First-principles data

r²SCAN+U run on K2UCl6 (#2) finished: high-frequency edge of the phonon DOS = 299 cm^-1, highest LO phonon frequency at Γ = 299 cm^-1, mean phonon frequency = 127 cm^-1, first-moment Debye temperature = 244 K, maximum phonon gap width Δω_max = 45 cm^-1, zero-point vibrational energy (ZPVE) = 23.6 meV per atom
r²SCAN+U run on SrCaCrF7 (Pnma) finished: high-frequency edge of the phonon DOS = 631 cm^-1, highest LO phonon frequency at Γ = 631 cm^-1, mean phonon frequency = 272 cm^-1, first-moment Debye temperature = 521 K, maximum phonon gap width Δω_max = 36 cm^-1, zero-point vibrational energy (ZPVE) = 50.5 meV per atom
r²SCAN+U run on Ba2LaMoO6 (#14) finished: high-frequency edge of the phonon DOS = 760 cm^-1, mean phonon frequency = 259 cm^-1, first-moment Debye temperature = 497 K, maximum phonon gap width Δω_max = 92 cm^-1, zero-point vibrational energy (ZPVE) = 48.2 meV per atom, isochoric specific heat capacity (298 K) = 0.351 J g⁻¹ K⁻¹
r²SCAN+rVV10 run on GaAlSbAs (R3m) (remark: may be too low, without LO-TO splitting) finished: high-frequency edge of the phonon DOS = 373 cm^-1
r²SCAN+rVV10 run on C8H6O6Pb (#2) finished: high-frequency edge of the phonon DOS = 3388 cm^-1, highest LO phonon frequency at Γ = 3388 cm^-1, mean phonon frequency = 961 cm^-1, first-moment Debye temperature = 1844 K, maximum phonon gap width Δω_max = 1291 cm^-1, zero-point vibrational energy (ZPVE) = 178.8 meV per atom
r²SCAN run on Ag2HgSiO4 (#42) (remark: has imaginary modes; may be too low, without LO-TO splitting) finished: high-frequency edge of the phonon DOS = 918 cm^-1
r²SCAN run on YS2 (P21/c) finished: high-frequency edge of the phonon DOS = 399 cm^-1, mean phonon frequency = 206 cm^-1, first-moment Debye temperature = 395 K, maximum phonon gap width Δω_max = 55 cm^-1, zero-point vibrational energy (ZPVE) = 38.3 meV per atom, isochoric specific heat capacity (298 K) = 0.446 J g⁻¹ K⁻¹
r²SCAN run on post-perovskite MgSiO3 finished: high-frequency edge of the phonon DOS = 948 cm^-1, highest LO phonon frequency at Γ = 948 cm^-1, mean phonon frequency = 489 cm^-1, first-moment Debye temperature = 938 K, maximum phonon gap width Δω_max = 0 cm^-1, zero-point vibrational energy (ZPVE) = 90.9 meV per atom; vs observed: MgSiO3 (enstatite, Pbca): Debye temperature 734 K (298 K, from elastic constants)
r²SCAN run on SrZnOS (#36) finished: high-frequency edge of the phonon DOS = 604 cm^-1, highest LO phonon frequency at Γ = 604 cm^-1, mean phonon frequency = 230 cm^-1, first-moment Debye temperature = 441 K, maximum phonon gap width Δω_max = 82 cm^-1, zero-point vibrational energy (ZPVE) = 42.7 meV per atom
r²SCAN run on Mg6SiO8 (#225) finished: high-frequency edge of the phonon DOS = 806 cm^-1, highest LO phonon frequency at Γ = 806 cm^-1, mean phonon frequency = 437 cm^-1, first-moment Debye temperature = 838 K, maximum phonon gap width Δω_max = 0 cm^-1, zero-point vibrational energy (ZPVE) = 81.3 meV per atom
r²SCAN run on ordered Cs0.5Na0.5GaH4 (#148) finished: high-frequency edge of the phonon DOS = 1875 cm^-1, highest LO phonon frequency at Γ = 1875 cm^-1, mean phonon frequency = 703 cm^-1, first-moment Debye temperature = 1350 K, maximum phonon gap width Δω_max = 913 cm^-1, zero-point vibrational energy (ZPVE) = 130.8 meV per atom
r²SCAN run on Cs2HfF6 (P-3m1) finished: high-frequency edge of the phonon DOS = 582 cm^-1, mean phonon frequency = 204 cm^-1, first-moment Debye temperature = 390 K, maximum phonon gap width Δω_max = 193 cm^-1, zero-point vibrational energy (ZPVE) = 37.8 meV per atom, isochoric specific heat capacity (298 K) = 0.358 J g⁻¹ K⁻¹
r²SCAN+rVV10 run on CuMn2InSe4 (#121) finished: high-frequency edge of the phonon DOS = 244 cm^-1, highest LO phonon frequency at Γ = 244 cm^-1, mean phonon frequency = 146 cm^-1, first-moment Debye temperature = 280 K, maximum phonon gap width Δω_max = 12 cm^-1, zero-point vibrational energy (ZPVE) = 27.2 meV per atom
r²SCAN run on Bi3PtO7 (#20) (remark: has imaginary modes; may be too low, without LO-TO splitting) finished: high-frequency edge of the phonon DOS = 665 cm^-1
r²SCAN+rVV10 run on haydeeite (Cu3Mg(OH)6Cl2) finished: high-frequency edge of the phonon DOS = 3644 cm^-1, highest LO phonon frequency at Γ = 3644 cm^-1, mean phonon frequency = 778 cm^-1, first-moment Debye temperature = 1493 K, maximum phonon gap width Δω_max = 2579 cm^-1, zero-point vibrational energy (ZPVE) = 144.7 meV per atom
r²SCAN+U run on Sr(VO)2(PO4)2 (#43) finished: high-frequency edge of the phonon DOS = 1140 cm^-1, highest LO phonon frequency at Γ = 1129 cm^-1, mean phonon frequency = 475 cm^-1, first-moment Debye temperature = 910 K, maximum phonon gap width Δω_max = 172 cm^-1, zero-point vibrational energy (ZPVE) = 88.3 meV per atom
r²SCAN+rVV10 run on Cs3As2Cl9 (#164) finished: high-frequency edge of the phonon DOS = 319 cm^-1, mean phonon frequency = 125 cm^-1, first-moment Debye temperature = 241 K, maximum phonon gap width Δω_max = 0 cm^-1, zero-point vibrational energy (ZPVE) = 23.3 meV per atom, isochoric specific heat capacity (298 K) = 0.387 J g⁻¹ K⁻¹
r²SCAN+rVV10 run on CuCdCl4·4H2O (#2) finished: high-frequency edge of the phonon DOS = 3698 cm^-1, highest LO phonon frequency at Γ = 3698 cm^-1, mean phonon frequency = 885 cm^-1, first-moment Debye temperature = 1698 K, maximum phonon gap width Δω_max = 1439 cm^-1, zero-point vibrational energy (ZPVE) = 164.6 meV per atom
r²SCAN run on Ba2Cu2GaF12 (#2) (remark: may be too low, without LO-TO splitting) finished: high-frequency edge of the phonon DOS = 585 cm^-1
r²SCAN run on Ba6CeO8 (Fm-3m) finished: high-frequency edge of the phonon DOS = 507 cm^-1, mean phonon frequency = 192 cm^-1, first-moment Debye temperature = 369 K, maximum phonon gap width Δω_max = 53 cm^-1, zero-point vibrational energy (ZPVE) = 35.7 meV per atom, isochoric specific heat capacity (298 K) = 0.313 J g⁻¹ K⁻¹
r²SCAN+rVV10 run on o'-P2O5 finished: high-frequency edge of the phonon DOS = 1415 cm^-1, highest LO phonon frequency at Γ = 1415 cm^-1, mean phonon frequency = 576 cm^-1, first-moment Debye temperature = 1106 K, maximum phonon gap width Δω_max = 147 cm^-1, zero-point vibrational energy (ZPVE) = 107.2 meV per atom; vs observed: P2O5 (amorphous): Debye temperature 307 K (from elastic constants)
r²SCAN+rVV10 run on Pb3O(BO3)F (#57) finished: high-frequency edge of the phonon DOS = 1284 cm^-1, highest LO phonon frequency at Γ = 1284 cm^-1, mean phonon frequency = 332 cm^-1, first-moment Debye temperature = 637 K, maximum phonon gap width Δω_max = 288 cm^-1, zero-point vibrational energy (ZPVE) = 61.8 meV per atom
r²SCAN run on Sr2NdBiO6 (P21/c) finished: high-frequency edge of the phonon DOS = 644 cm^-1, mean phonon frequency = 272 cm^-1, first-moment Debye temperature = 522 K, maximum phonon gap width Δω_max = 72 cm^-1, zero-point vibrational energy (ZPVE) = 50.6 meV per atom, isochoric specific heat capacity (298 K) = 0.337 J g⁻¹ K⁻¹
r²SCAN+U run on MgTi2O4 (I41/a) finished: high-frequency edge of the phonon DOS = 713 cm^-1, highest LO phonon frequency at Γ = 713 cm^-1, mean phonon frequency = 383 cm^-1, first-moment Debye temperature = 734 K, maximum phonon gap width Δω_max = 8 cm^-1, zero-point vibrational energy (ZPVE) = 71.2 meV per atom
r²SCAN run on La2O2Te (P63/mmc) finished: high-frequency edge of the phonon DOS = 523 cm^-1, mean phonon frequency = 201 cm^-1, first-moment Debye temperature = 386 K, maximum phonon gap width Δω_max = 0 cm^-1, zero-point vibrational energy (ZPVE) = 37.4 meV per atom, isochoric specific heat capacity (298 K) = 0.259 J g⁻¹ K⁻¹
r²SCAN+rVV10 run on Ba3In2As4 (#12) (remark: may be too low, without LO-TO splitting) finished: high-frequency edge of the phonon DOS = 228 cm^-1
r²SCAN+U run on Sr4CoSbO8 (#65) (remark: has imaginary modes) finished: high-frequency edge of the phonon DOS = 764 cm^-1
r²SCAN run on SrEr2S4 (#62) finished: high-frequency edge of the phonon DOS = 354 cm^-1, highest LO phonon frequency at Γ = 354 cm^-1, mean phonon frequency = 177 cm^-1, first-moment Debye temperature = 340 K, maximum phonon gap width Δω_max = 18 cm^-1, zero-point vibrational energy (ZPVE) = 33.0 meV per atom
r²SCAN run on InAl2SnS6 (#15) (remark: has imaginary modes; may be too low, without LO-TO splitting) finished: high-frequency edge of the phonon DOS = 465 cm^-1
r²SCAN+rVV10 run on Cs3Bi2 (#15) finished: high-frequency edge of the phonon DOS = 128 cm^-1, mean phonon frequency = 50 cm^-1, first-moment Debye temperature = 96 K, maximum phonon gap width Δω_max = 42 cm^-1, zero-point vibrational energy (ZPVE) = 9.4 meV per atom, isochoric specific heat capacity (298 K) = 0.152 J g⁻¹ K⁻¹
r²SCAN run on SrAl2GeO6 (C2/c) finished: high-frequency edge of the phonon DOS = 958 cm^-1, highest LO phonon frequency at Γ = 958 cm^-1, mean phonon frequency = 425 cm^-1, first-moment Debye temperature = 816 K, maximum phonon gap width Δω_max = 94 cm^-1, zero-point vibrational energy (ZPVE) = 79.1 meV per atom
r²SCAN+rVV10 run on PbSe2 (#140) (remark: has imaginary modes; may be too low, without LO-TO splitting) finished: high-frequency edge of the phonon DOS = 272 cm^-1